Simulation summary

formula	space group	case	method	remark	E_form [eV]
Sc2Pd3Sn2	R3m	neutral vacancy on the Pd sublattice (14-fold site), supercell size: 28 atoms, reference: pure elements	r²SCAN	-	0.86
Ag5F6	C2/m	neutral vacancy on the Ag sublattice (site 1 of 3), 33-atom supercell, Ag-rich conditions	SOGGA	doubtful: it includes the strain energy of another functional's geometry	0.37